Simulation summary

Q: What does r2SCAN give for CaMg3Ir (No. 11)?
A: The small-sphere absorption in water over the 400–700 nm range is 23 μm²/μm³ and the small-sphere absorption in water over the 700–1350 nm range is 4.4 μm²/μm³.

Q: What does r2SCAN give for Y2MgIn (No. 225)?
A: The small-sphere absorption in water over the 400–700 nm range is 15 μm²/μm³ and the small-sphere absorption in water over the 700–1350 nm range is 4.2 μm²/μm³.

Task: estimate the r2SCAN result for ThRe4P2 (No. 65).
Answer: small-sphere absorption in water over the 400–700 nm range 5.1 μm²/μm³ and small-sphere absorption in water over the 700–1350 nm range 2.3 μm²/μm³

Task: estimate the r2SCAN result for TaMnRuGa (No. 216).
Answer: small-sphere absorption in water over the 400–700 nm range 9.9 μm²/μm³ and small-sphere absorption in water over the 700–1350 nm range 4.9 μm²/μm³

Task: estimate the r2SCAN result for Ni3Ge2S2 (No. 166).
Answer: small-sphere absorption in water over the 400–700 nm range 14 μm²/μm³ and small-sphere absorption in water over the 700–1350 nm range 5.4 μm²/μm³

Task: estimate the r²SCAN+rVV10 result for Ba3Sb2F (No. 63).
Answer: small-sphere absorption in water over the 400–700 nm range 10 μm²/μm³ and small-sphere absorption in water over the 700–1350 nm range 8.3 μm²/μm³

Q: What does r2SCAN give for Pd3Zn3Si (No. 166)?
A: The small-sphere absorption in water over the 400–700 nm range is 33 μm²/μm³ and the small-sphere absorption in water over the 700–1350 nm range is 3.3 μm²/μm³.

Task: estimate the r2SCAN result for YNi2RuGa4 (No. 166).
Answer: small-sphere absorption in water over the 400–700 nm range 17 μm²/μm³ and small-sphere absorption in water over the 700–1350 nm range 5.3 μm²/μm³

Task: estimate the r2SCAN result for Zr2AgGa2 (No. 12).
Answer: small-sphere absorption in water over the 400–700 nm range 17 μm²/μm³ and small-sphere absorption in water over the 700–1350 nm range 5.6 μm²/μm³

Q: What does r2SCAN give for La3RhAl (No. 12)?
A: The small-sphere absorption in water over the 400–700 nm range is 16 μm²/μm³ and the small-sphere absorption in water over the 700–1350 nm range is 5.0 μm²/μm³.

Q: What does r2SCAN give for PtZnIn (No. 189)?
A: The small-sphere absorption in water over the 400–700 nm range is 18 μm²/μm³ and the small-sphere absorption in water over the 700–1350 nm range is 2.1 μm²/μm³.

Task: estimate the r2SCAN result for Ag3Zn7Al (P3m1).
Answer: small-sphere absorption in water over the 400–700 nm range 6.9 μm²/μm³ and small-sphere absorption in water over the 700–1350 nm range 2.4 μm²/μm³

Q: What does r2SCAN give for Rh3Zn2In2 (No. 12)?
A: The small-sphere absorption in water over the 400–700 nm range is 21 μm²/μm³ and the small-sphere absorption in water over the 700–1350 nm range is 6.6 μm²/μm³.

Q: What does r2SCAN give for ordered VW2.5Mo2.5 (No. 12)?
A: The small-sphere absorption in water over the 400–700 nm range is 10 μm²/μm³ and the small-sphere absorption in water over the 700–1350 nm range is 4.1 μm²/μm³.

Q: What does r2SCAN give for ordered Ta0.5Nb0.5Au (No. 35)?
A: The small-sphere absorption in water over the 400–700 nm range is 14 μm²/μm³ and the small-sphere absorption in water over the 700–1350 nm range is 4.7 μm²/μm³.

Task: estimate the r2SCAN result for Cu5In (No. 123).
Answer: small-sphere absorption in water over the 400–700 nm range 25 μm²/μm³ and small-sphere absorption in water over the 700–1350 nm range 1.7 μm²/μm³

Task: estimate the r2SCAN result for ordered ScGa0.5Al0.5 (No. 51).
Answer: small-sphere absorption in water over the 400–700 nm range 13 μm²/μm³ and small-sphere absorption in water over the 700–1350 nm range 3.0 μm²/μm³

Task: estimate the r2SCAN result for PdPt2Sn4 (No. 12).
Answer: small-sphere absorption in water over the 400–700 nm range 15 μm²/μm³ and small-sphere absorption in water over the 700–1350 nm range 4.3 μm²/μm³

Task: estimate the r2SCAN result for Ho4RhIn (F-43m).
Answer: small-sphere absorption in water over the 400–700 nm range 15 μm²/μm³ and small-sphere absorption in water over the 700–1350 nm range 5.6 μm²/μm³

Q: What does r2SCAN give for Ca6Mg2P (No. 225)?
A: The small-sphere absorption in water over the 400–700 nm range is 44 μm²/μm³ and the small-sphere absorption in water over the 700–1350 nm range is 10 μm²/μm³.

Task: estimate the r²SCAN+rVV10 result for Y2CoC (Immm).
Answer: small-sphere absorption in water over the 400–700 nm range 23 μm²/μm³ and small-sphere absorption in water over the 700–1350 nm range 5.9 μm²/μm³

Q: What does r2SCAN give for ordered Mg1.5Zn0.5In (No. 72)?
A: The small-sphere absorption in water over the 400–700 nm range is 6.8 μm²/μm³ and the small-sphere absorption in water over the 700–1350 nm range is 3.3 μm²/μm³.

Task: estimate the r2SCAN result for MgTi4SnC2 (P-6m2).
Answer: small-sphere absorption in water over the 400–700 nm range 15 μm²/μm³ and small-sphere absorption in water over the 700–1350 nm range 5.9 μm²/μm³

Task: estimate the r²SCAN+rVV10 result for Ba4Sb2F (No. 139).
Answer: small-sphere absorption in water over the 400–700 nm range 11 μm²/μm³ and small-sphere absorption in water over the 700–1350 nm range 7.0 μm²/μm³

Task: estimate the r2SCAN result for SrCu4Al6 (No. 187).
Answer: small-sphere absorption in water over the 400–700 nm range 11 μm²/μm³ and small-sphere absorption in water over the 700–1350 nm range 3.8 μm²/μm³

Q: What does r2SCAN give for Y5CS5 (No. 12)?
A: The small-sphere absorption in water over the 400–700 nm range is 8.3 μm²/μm³ and the small-sphere absorption in water over the 700–1350 nm range is 13 μm²/μm³.

Q: What does r2SCAN give for RuRh3Zn2 (No. 123)?
A: The small-sphere absorption in water over the 400–700 nm range is 10 μm²/μm³ and the small-sphere absorption in water over the 700–1350 nm range is 2.6 μm²/μm³.

Task: estimate the r2SCAN result for Zr4IrZn3 (Pmmm).
Answer: small-sphere absorption in water over the 400–700 nm range 15 μm²/μm³ and small-sphere absorption in water over the 700–1350 nm range 4.2 μm²/μm³

Task: estimate the r2SCAN result for VMo3 (Fm-3m).
Answer: small-sphere absorption in water over the 400–700 nm range 9.7 μm²/μm³ and small-sphere absorption in water over the 700–1350 nm range 3.7 μm²/μm³

Task: estimate the r2SCAN result for LaAuZn2Ge (No. 107).
Answer: small-sphere absorption in water over the 400–700 nm range 14 μm²/μm³ and small-sphere absorption in water over the 700–1350 nm range 5.7 μm²/μm³

Task: estimate the r2SCAN result for Ti4C2Se (No. 63).
Answer: small-sphere absorption in water over the 400–700 nm range 16 μm²/μm³ and small-sphere absorption in water over the 700–1350 nm range 5.9 μm²/μm³

Q: What does r2SCAN give for Cu2Au8Ge (No. 71)?
A: The small-sphere absorption in water over the 400–700 nm range is 21 μm²/μm³ and the small-sphere absorption in water over the 700–1350 nm range is 3.1 μm²/μm³.